Computed values

[r2SCAN] monoclinic LuLa5O9 (space group Cm) (remark: doubtful): hole mass (harmonic mean over directions) = 2.909 m_e
[PBE] rhombohedral YbBaPCl (space group R3m) (remark: doubtful): hole mass (harmonic mean over directions) = 0.755 m_e
[revPBE] rhombohedral ordered Sc0.5Ga0.5N (space group R-3m), lattice parameters set to ScInN2 values: hole mass (harmonic mean over directions) = 0.605 m_e
[PBEsol] Pb2HfZrO6 (space group Fm-3m) (remark: doubtful): hole mass (harmonic mean over directions) = 0.714 m_e
[PBE] trigonal GaB2N2P (space group P3m1): hole mass (harmonic mean over directions) = 0.381 m_e
[r2SCAN] monoclinic In4CdZnSe8 (space group C2), +0.5% [001] uniaxial strain: hole mass (harmonic mean over directions) = 0.345 m_e, energy relative to the unstrained cell = 0.090 meV/atom, uniaxial stress, positive in tension = 0.234 GPa
[WC] rhombohedral ordered Ba0.5Sr0.5O (space group R-3m), -3% (0001) biaxial strain: hole mass (harmonic mean over directions) = 1.101 m_e, energy relative to the unstrained cell = 18.11 meV/atom, mean in-plane stress, positive in tension = -5.383 GPa
[PBE] SnSi5 (space group Imm2): hole mass (harmonic mean over directions) = 0.192 m_e
[LDA] Li4PbSe2I2 (space group P4/mmm): hole mass (harmonic mean over directions) = 0.961 m_e
[PBE+D3(BJ)] monoclinic AlGaInP3 (space group Cm), +0.5% [010] uniaxial strain: hole mass (harmonic mean over directions) = 0.246 m_e
[PBE] orthorhombic Hg2Zn2S3Se (space group Pmm2), +0.8% [100] uniaxial strain (remark: doubtful: the gap is so narrow that the bands may be inverted): hole mass (harmonic mean over directions) = 0.104 m_e
[PBE+D3(BJ)] 1T-HfS2 (space group P-3m1), +2.25% shear strain between [1-100] and [0001]: hole mass (harmonic mean over directions) = 0.645 m_e, energy relative to the unstrained cell = 0.408 meV/atom, shear stress = 0.262 GPa
[r2SCAN] monoclinic SnSSe (space group Cc) (remark: doubtful): hole mass (harmonic mean over directions) = 1.002 m_e
[PBE+D3(BJ)] InGa3Se3S (space group P3m1): hole mass (harmonic mean over directions) = 0.241 m_e
[r2SCAN] Mn2SeSO8 (space group Amm2), -1% biaxial strain in the (001) plane: hole mass (harmonic mean over directions) = 1.264 m_e, largest spin moment on one atom = 4.576 μB, energy relative to the unstrained cell = 1.432 meV/atom, mean in-plane stress, positive in tension = -1.540 GPa
[PBE] Sc2Ga3AlN6 (space group P2/m) (remark: doubtful): hole mass (harmonic mean over directions) = 0.608 m_e